First-principles data

When SnGeSiO₆ [#3] is calculated with rigid-ion Morse (force field), the lowest q = 0 optical phonon frequency ν_opt (minus sign if imaginary) is -38.77 1/cm. When HfZrO4 [P-4m2] is calculated with LDA, the lowest q = 0 optical phonon frequency ν_opt (minus sign if imaginary) is 111.2 1/cm and the average ε∞ is 5.405. When MgZnO2 [R3m] (+2% biaxial strain in the (10-10) plane, other dimensions held) is calculated with GGA-PBE, the lowest q = 0 optical phonon frequency ν_opt (minus sign if imaginary) is 123.0 1/cm, the average ε∞ is 3.908 and the mean long-wavelength refractive index is 1.977. We ran SevenNet-l3i5 (machine-learned potential) on ordered Ge₀.₇Sn₀.₃ [#44] and found that its lowest q = 0 optical phonon frequency ν_opt (minus sign if imaginary) is 44.84 1/cm. When Al₃AsBi₂ [#156] is calculated with LDA, the lowest q = 0 optical phonon frequency ν_opt (minus sign if imaginary) is 34.05 1/cm. We ran rev-vdW-DF2 on Ge₂SiC [#187] and found that its lowest q = 0 optical phonon frequency ν_opt (minus sign if imaginary) is -208.3 1/cm. We ran SevenNet-0+D3(BJ) (machine-learned potential) on Sr₂ScTaO₆ [#12] and found that its lowest q = 0 optical phonon frequency ν_opt (minus sign if imaginary) is 52.74 1/cm. We ran PET-OMat-S (machine-learned potential) on VNbS4 [I-4m2] and found that its lowest q = 0 optical phonon frequency ν_opt (minus sign if imaginary) is -72.11 1/cm. When 2H-CuGaO₂ (under biaxial strain of +2% in the (0001) plane, other dimensions fixed) is calculated with GGA-PBE, the lowest q = 0 optical phonon frequency ν_opt (minus sign if imaginary) is 48.36 1/cm. We ran vdW-DF-cx on ScInCS [P3m1] and found that its lowest q = 0 optical phonon frequency ν_opt (minus sign if imaginary) is 75.07 1/cm. When ordered In₀.₅Ga₀.₅P₀.₅Sb₀.₅ [#156] (+2.4% biaxial strain parallel to (0001)) is calculated with MACE-MPA-0+D3(BJ) (machine-learned potential), the lowest q = 0 optical phonon frequency ν_opt (minus sign if imaginary) is 50.51 1/cm. We ran rigid-ion Morse (force field) on ZrGeO₄ [#26] (remark: doubtful: it relaxed to a cell whose proportions differ from the given one's by over 8%) and found that its lowest q = 0 optical phonon frequency ν_opt (minus sign if imaginary) is 104.1 1/cm. When Al₆PAs₃Sb₂ [#25] is calculated with PET-MAD-S 1.6+D3(BJ) (machine-learned potential), the lowest q = 0 optical phonon frequency ν_opt (minus sign if imaginary) is 53.83 1/cm. When InAl₂As₃ [#119] (at the lattice parameters of InAl₂Sb₃) is calculated with PET-MAD-S 1.6+D3(BJ) (machine-learned potential), the lowest q = 0 optical phonon frequency ν_opt (minus sign if imaginary) is 76.15 1/cm. When Ca₂SbF [#166] is calculated with PET-MAD-S 1.6 (machine-learned potential), the lowest q = 0 optical phonon frequency ν_opt (minus sign if imaginary) is -139.5 1/cm. We ran PET-OMat-S (machine-learned potential) on Ga3P2As [P3m1] and found that its lowest q = 0 optical phonon frequency ν_opt (minus sign if imaginary) is 60.87 1/cm. We ran MACE-MPA-0+D3(BJ) (machine-learned potential) on ordered CuCl₀.₅I₀.₅ [#99] and found that its lowest q = 0 optical phonon frequency ν_opt (minus sign if imaginary) is 35.25 1/cm. We ran GFN1-xTB (tight binding) on ordered Ge₀.₇₅Si₀.₂₅ [#187] (+3% [0001] uniaxial strain) and found that its lowest q = 0 optical phonon frequency ν_opt (minus sign if imaginary) is 46.00 1/cm. We ran PBE+D3(BJ) on ordered Hf₀.₅Zr₀.₅Br₄ [#3] and found that its lowest q = 0 optical phonon frequency ν_opt (minus sign if imaginary) is 29.59 1/cm. We ran GFN1-xTB (tight binding) on ordered In₀.₁₂₅Al₀.₈₇₅P₀.₆₂₅As₀.₃₇₅ [#8] and found that its lowest q = 0 optical phonon frequency ν_opt (minus sign if imaginary) is 43.95 1/cm. When Ta₃Co₃Ge₂Si [#174] is calculated with MACE-MPA-0 (machine-learned potential), the lowest q = 0 optical phonon frequency ν_opt (minus sign if imaginary) is 71.47 1/cm. We ran PET-OMat-S (machine-learned potential) on α′-Ag3In [Pm-3m] and found that its lowest q = 0 optical phonon frequency ν_opt (minus sign if imaginary) is 84.55 1/cm. When 1T-HfSe₂ [#164] is calculated with LDA, the lowest q = 0 optical phonon frequency ν_opt (minus sign if imaginary) is 95.50 1/cm. When WGe2 [I4/mmm] (-0.5% biaxial strain in the (100) plane) is calculated with GGA-PBEsol, the lowest q = 0 optical phonon frequency ν_opt (minus sign if imaginary) is 172.0 1/cm.